First-principles data

Crystal	Space group	measured	Method	Density [g cm⁻³]	Average nearest-neighbour interatomic distance [Å]	Unit-cell edge length a [Å]	Average of the 4 shortest interatomic distances from the Al site [Å]
fluorite-type PtAl2	Fm-3m	density 7.963 g/cm³ (X-ray), a = 5.922 Å (cubic)	DFT (PBE)	7.874	2.574	5.945	2.574